| Crystal | System | Theory | Remark | Energy to desorb the etch product [eV] |
|---|---|---|---|---|
| amorphous HfF4 | reaction HfBr2* + 2 F* → Hf vacancy + HfF2Br2(g) at a top Hf atom (originally bonded to 6 F), cell area 1.39 nm² | ωB97M-V//r²SCAN+rVV10 | not checked against measurements; one site of one small amorphous model | 3.01 |
| CoCl2 (10-14) | reaction Co(acac)2* → Co vacancy + Co(acac)2(g) at a top Co atom (originally bonded to 5 Cl), cell area 1.49 nm² | HSE06-D3(BJ)//r²SCAN+rVV10 | not checked against measurements; another spin state is close in energy | 1.91 |
| beta-ZrF4 (-111) | reaction Zr(hfac)3* + F* → Zr vacancy + ZrF(hfac)3(g) at a top Zr atom (originally bonded to 6 F), cell area 1.80 nm² | rev-vdW-DF2//r²SCAN+rVV10 | not checked against measurements; a state may be metastable | 1.55 |
| fluorinated α-Al2O3 (0001) surface with an F coverage of 15.3 nm⁻² | reaction AlH2* + F* → Al vacancy + AlH2F(g) at a top Al atom (originally bonded to 3 O and 3 F), cell area 1.37 nm² | HSE06-D3(BJ)//r²SCAN+rVV10 | not checked against measurements | 3.86 |
| AgCl (100) | reaction Ag* + Cl* → Ag vacancy + AgCl(g) at a top Ag atom (originally bonded to 4 Cl), cell area 1.81 nm² | ωB97M-V//r²SCAN+rVV10 | not checked against measurements; the whole slab distorted, so it may not be the real surface | 3.15 |
| MnCl2 (10-14) | reaction Mn(hfac)2* → Mn vacancy + Mn(hfac)2(g) at a top Mn atom (originally bonded to 5 Cl), cell area 1.58 nm² | r²SCAN+rVV10 | not checked against measurements | 2.15 |
| anatase TiO2(101) after fluorination to 10.3 F nm⁻² | reaction Ti(CH3)3* + F* → Ti vacancy + TiF(CH3)3(g) at a top Ti atom (originally bonded to 4 O and 2 F), cell area 1.16 nm² | rev-vdW-DF2//r²SCAN+rVV10 | not checked against measurements; a state may be metastable | 1.46 |
| NiCl2 (10-14) | reaction Ni(NMe3)* + 2 Cl* → Ni vacancy + NiCl2(NMe3)(g) at a top Ni atom (originally bonded to 5 Cl), cell area 1.44 nm² | ωB97M-V//r²SCAN+rVV10 | not checked against measurements | 3.34 |
| Cl-terminated m-HfO2(-111) (9.2 Cl nm⁻²) | reaction HfBr2* + 2 Cl* → Hf vacancy + HfCl2Br2(g) at a top Hf atom (originally bonded to 4 O and 3 Cl), cell area 1.31 nm² | ωB97M-V//r²SCAN+rVV10 | not checked against measurements; includes the strain of a crowded layer; may include a rearrangement of the surface | 1.76 |
| fluorinated wurtzite ZnO (10-10) surface with an F coverage of 11.9 nm⁻² | reaction Zn(hfac)2* → Zn vacancy + Zn(hfac)2(g) at a top Zn atom (originally bonded to 4 F and 1 O), cell area 1.34 nm² | HSE06-D3(BJ)//r²SCAN+rVV10 | not checked against measurements; a structure isn't fully relaxed; the surface is metastable, as it has a lower form | 1.87 |
| fluorinated bixbyite In2O3(111), F areal density 3.4 × 10¹⁴ cm⁻² | reaction InH2* + F* → In vacancy + InH2F(g) at a top In atom (originally bonded to 3 O and 3 F), cell area 1.78 nm² | ωB97M-V//r²SCAN+rVV10 | not checked against measurements; a state may be metastable | 3.82 |
| InF3 (01-12) | reaction InBr2* + F* → In vacancy + InFBr2(g) at a top In atom (originally bonded to 6 F), cell area 1.17 nm² | rev-vdW-DF2//r²SCAN+rVV10 | not checked against measurements; a state may be metastable | 3.30 |
| LaF3(0001) | reaction LaCl3* → La vacancy + LaCl3(g) at a top La atom (originally bonded to 9 F), 1.33 nm² cell | rev-vdW-DF2//r²SCAN+rVV10 | not checked against measurements | 5.91 |
| β-ZrF4(100) | reaction Zr(C2H5)4* → Zr vacancy + Zr(C2H5)4(g) at a top Zr atom (originally bonded to 6 F), 1.54 nm² cell | r²SCAN+rVV10 | not checked against measurements | 1.09 |
| fluorinated β-Ga2O3(010) with 11.6 F/nm² | reaction Ga(acac)3* → Ga vacancy + Ga(acac)3(g) at a top Ga atom (originally bonded to 3 F and 2 O), cell area 1.37 nm² | HSE06-D3(BJ)//r²SCAN+rVV10 | not checked against measurements; a state may be metastable; crowded by its periodic images; the surface is metastable, as it has a lower form | 4.01 |
| clean Cu2O(111) slab | reaction Cu(HCOO)* + H* (on O) → Cu vacancy holding 1 H + Cu(HCOO)(g) at a top Cu atom (originally bonded to 1 O), cell area 1.24 nm² | HSE06-D3(BJ)//r²SCAN+rVV10 | not checked against measurements; its electronic state is in doubt | 4.72 |
| amorphous AlOF | reaction Al(acac)2* + F* → Al vacancy + AlF(acac)2(g) at a top Al atom (originally bonded to 4 F and 2 O), 1.39 nm² cell of a rebuilt version of the surface | rev-vdW-DF2//r²SCAN+rVV10 | not checked against measurements; a state may be metastable; one site of one small amorphous model | 4.13 |
| amorphous AlF3 | reaction AlI2* + F* → Al vacancy + AlFI2(g) at a top Al atom (originally bonded to 5 F), cell area 1.39 nm² | RPBE//r²SCAN+rVV10 | not checked against measurements; one site of one small amorphous model | 1.75 |
| LiF (100) | reaction Li(PMe3)* + F* → Li vacancy + LiF(PMe3)(g) at a top Li atom (originally bonded to 5 F), cell area 1.18 nm² | rev-vdW-DF2//r²SCAN+rVV10 | not checked against measurements | 3.47 |
| LaCl3 (10-10) | reaction La(PMe3)* + 3 Cl* → La vacancy + LaCl3(PMe3)(g) at a top La atom (originally bonded to 8 Cl), cell area 1.96 nm² | HSE06-D3(BJ)//r²SCAN+rVV10 | not checked against measurements | 5.20 |
| CaF2(111) | reaction Ca(hfac)2* → Ca vacancy + Ca(hfac)2(g) at a top Ca atom (originally bonded to 7 F), 1.52 nm² cell | ωB97M-V//r²SCAN+rVV10 | not checked against measurements | 4.95 |
| SnF4(001) | reaction Sn(HCOO)* + 3 F* → Sn vacancy + SnF3(HCOO)(g) at a top Sn atom (originally bonded to 6 F), 1.65 nm² cell | RPBE//r²SCAN+rVV10 | not checked against measurements | 1.14 |
| (100) crystal face of the δ form of ZnCl2 | reaction Zn(TMEDA)* + 2 Cl* → Zn vacancy + ZnCl2(TMEDA)(g) (TMEDA = tetramethylethylenediamine) at a top Zn atom (originally bonded to 4 Cl), cell area 1.82 nm² | rev-vdW-DF2//r²SCAN+rVV10 | not checked against measurements | 1.48 |
| CuCl2 (001) | reaction Cu(hfac)* + Cl* → Cu vacancy + CuCl(hfac)(g) at a top Cu atom (originally bonded to 4 Cl), cell area 1.67 nm² | HSE06-D3(BJ)//r²SCAN+rVV10 | not checked against measurements; a lower magnetic state may exist; its electronic state is in doubt | 1.71 |